harmonic transition-state theory on RPBE//rev-vdW-DF2 predicts that hydrogen loss from adsorbed HCOOH (HCOOH* → COOH* + H*) on the Ir(111) slab carrying 1.9 preadsorbed C5H4Me groups per nm² (lateral cell area: 1.61 nm²) (remark: any barrier to entering the layer is left out) has a log10 of the reaction probability per collision from the gas (300 °C, if the layer doesn't block it) of -12.4.
r²SCAN molecular dynamics predicts that a PKA on the F sublattice of AlF3 (aluminium fluoride) (176-atom α-AlF3 supercell at 0 K, 2-fold Al-coordinated recoil atom, direction ≈ [10-10] + 3°, 49° to the nearest bond, b = 0.3 Å for the F atom 5.0 Å ahead, one trajectory, T_recoil = 29.7 eV) has a time of the highest potential energy of 62.1 fs, a distance of the struck atom from its site (at the highest potential energy) of 3.22 Å, a closest Al-Al approach in the cell of 3.06 Å, a closest Al-F approach in the cell of 1.36 Å and a closest F-F approach in the cell of 1.33 Å.
B3LYP-D4/C-PCM predicts that the fourth transition state in the aqueous cleavage of the Ge-O bond of Ge(OH)3-OSiH3 (a cluster model of SiGe's oxide) by acid hydrolysis with H3O⁺ (4 further explicit waters, etchant at 1 mol/L, associative path; at this point: Ge-O breaks) has a Ge-O distance (bond to the leaving group) of 2.432 Å and a magnitude of the imaginary frequency of 64 cm-1.
harmonic transition-state theory on RPBE//rev-vdW-DF2 gives the elementary step SiI3OC(CH3)(CHC(CH3)(O))* → acac* + SiI3* over the Co/Si-terminated CoSi2(110) slab (acac: acetylacetonate) (remark: a lower, chelated state may have been missed; a lower path, on which other bonds change too, may exist; the reactant is unbound in this method, so this means little) a log10 of the forward rate constant in s⁻¹ (200 °C) of 6.8, a log10 of the forward rate constant in s⁻¹ (300 °C) of 8.0 and a log10 of the forward rate constant in s⁻¹ (400 °C) of 8.7.
binary-encounter-Bethe (BEB) theory on G0W0 levels//ωB97X-D3(BJ) predicts that gaseous GaMe3 (name: trimethylgallium (TMGa)) (remark: this method missed its lab check) has a peak total electron-impact ionization cross section of 13.2 Å².
RPBE gives Ta at the metal/ceramic-type coincidence boundary joining Ir(111) to the Si-terminated (111) face of 3C-SiC (Γ = 1/0.77 atoms/nm², 4:3 interface supercell, twisted by 30°, SiC lattice strained 1.9% and 1.9%) (remark: not checked against measurements; an idealized interface, with no sites tried inside the SiC) a segregation energy from a substitutional site in bulk Ir (negative if bound) (most stable site) of -0.15 eV.
HSE06 gives a Si dangling bond (backed by two Si and one Ge, a centre of the Pb family) near the interface of SiO2 on pseudomorphic Si0.5Ge0.5(001) with the in-plane lattice constant of Si (0.9 Å into the Si0.5Ge0.5 from interface 1, total charge 0, reaction: Si-H → H in one of that atom's back bonds) (remark: one path at one site in one model; this method missed its lab check) a forward barrier of 1.75 eV, a reverse barrier of 0.10 eV and a reaction energy (final less initial state) of 1.65 eV.
r²SCAN+rVV10 gives single-layer Ga2S3 with an α-In2Se3-type structure (-1% biaxial, fixed-lattice uniform switching path, beginning with the fourfold metal below and sixfold above, s the path length in all atomic coordinates) (remark: not checked against measurements) an energy relative to the start at s = 0.3 Å of 8.4 meV per 5-atom cell, an energy relative to the start at s = 0.58 Å of 27.9 meV per 5-atom cell, an energy relative to the start at s = 0.86 Å of 56.4 meV per 5-atom cell, an energy relative to the start at s = 1.14 Å of 83.8 meV per 5-atom cell, an energy relative to the start at s = 1.42 Å of 102.2 meV per 5-atom cell and an energy relative to the start at s = 1.69 Å of 109.4 meV per 5-atom cell.
r²SCAN gives interstitial Ga in OH-containing a-SiO2 at one OH group per six Si (in the +1 charge state, mean over the most stable site of each cell) (remark: the glass is a bond-switching model) a Bader charge of Ga of 1.16 e and a net spin moment of 0.0 μB.
r²SCAN+rVV10 predicts that the band of the O-H stretch of hydrogen-bonded OH bonded to two Hf (2 modes per cell) at the reacting site before the step O-H* + MoOCl4 → O-MoOCl3* + HCl on OH-covered monoclinic HfO2(-111) (2.3 terminal OH nm⁻², 2.3 bridging OH nm⁻²) (A_cell = 1.3 nm²) (remark: not checked against measurements; other bonds also changed, which the equation doesn't show) has an infrared intensity (per cell, field normal to the surface) of 75 km/mol.
LAK on r²SCAN geometries predicts that an O atom (bonded to 2 In and 2 Zn; 2.92 Å from the defect) at interstitial H (charge -1; as H on metal; nearest metals In at 1.8 Å, In at 1.9 Å, Zn at 2.8 Å, Ga at 2.9 Å and Zn at 3.2 Å) in amorphous 5:1:3 indium-gallium-zinc oxide (remark: such values missed their lab check; a learned potential made the glass; usually not the lowest form at this charge; the sign means little, as η is near 1) has a quadrupole coupling C_Q of ¹⁷O of 2.31 MHz.
HSE06 ΔSCF on r²SCAN+rVV10 geometries predicts that a surface O atom (bonded to 3 La, and to C of the adsorbate; 0.5 Å above the adsorbate-free surface's top heavy atom) beside intact adsorbed acetic acid on hexagonal La2O3 with a bare (0001) surface (adsorbate coverage of 0.83 per nm²) (remark: its lab check passed, but had no case like this; at best metastable, as a reacted form is lower; a little less sure, as it converged slowly) has a core-level O 1s binding energy (from the vacuum level of the adsorbate-free surface, calibrated to one measured line) of 535.23 eV.
HSE06 predicts that a defect pair of C incorporated on the O sublattice and Si incorporated on the Hf sublattice in ordered Hf0.5Zr0.5O2 [Pc] (polar orthorhombic phase, Hf and Zr in alternate (001) planes, charge -1, spin 1/2, on the O site with 2 Hf and 2 Zr at a mean 2.19 Å, about C1 symmetry, nucleus: Hf with 6 O at 2.04 to 2.36 Å and 1 C at 2.35 Å, 2.35 Å from the atom with the most spin) (remark: this charge is never the stable one; the isotropic part lacks core polarization) has a principal ¹⁷⁷Hf hyperfine value (smallest in size) of 58.1 MHz, a principal ¹⁷⁷Hf hyperfine value (middle in size) of 58.9 MHz and a principal ¹⁷⁷Hf hyperfine value (largest in size) of 87.0 MHz.
r²SCAN-D4//ωB97X-D3(BJ) gives the gas-phase dissociative ionization e⁻ + FeCpEt(CO)2 → FeCp(CO)2 + C2H5⁺ + 2 e⁻ (remark: not checked against measurements) a thermochemical threshold energy at 0 K of 9.90 eV.
DD-r²SCAN gives a vacancy on the Al sublattice in rhombohedral perovskite LAO (overall spin moment 0 μB when the defect charge is -1, 1 μB when it is -2) (remark: one charge is never the lowest (negative U); one vibration describes it poorly; from an extrapolated curve; such barriers missed their lab check, and real ones can be far lower) a classical capture barrier from the configuration-coordinate curves (electron capture at charge -1) of 0.02 eV and a classical capture barrier from the configuration-coordinate curves (hole capture at charge -2) of 0.26 eV.
transition-state theory on RPBE with r²SCAN+rVV10's prefactor predicts that a single Mn adatom at a close-packed step on vicinal Al(100) (remark: the same calculation in r2SCAN+rVV10 missed its lab check on barriers; the adatom is metastable, as it's lower once it enters or rearranges the surface) has a rate per path of hopping on the terrace (25 °C) of 0.71 s⁻¹, a rate per path of hopping on the terrace (100 °C) of 270 s⁻¹, a rate per path of hopping on the terrace (250 °C) of 230000 s⁻¹ and a rate per path of hopping on the terrace (400 °C) of 9.8e+06 s⁻¹.